First-principles data

Task: estimate the r²SCAN result for CuGaSnS4 [No. 82].
Answer: electronic contribution to the dielectric constant 7.21, vibrational part of the static dielectric constant 2.74, refractive index 2.68, optical birefringence 0.079, below-gap reflectance 0.209 and electronic polarisability 24.8 Å³ per formula unit

Q: What does HSE06 give for Cs2CoI4 [No. 62]?
A: The electronic contribution to the dielectric constant is 3.31, the refractive index is 1.82, the optical birefringence is 0.028, the below-gap reflectance is 0.085 and the electronic polarisability is 32.7 Å³ per formula unit.